Computed values

Calculations on NiAs-type PtSb in P63/mmc with AM05 yield a calculated band gap of 0.00 eV. Measurements on it find a band gap of 0 eV (B8_1, a metal, no gap).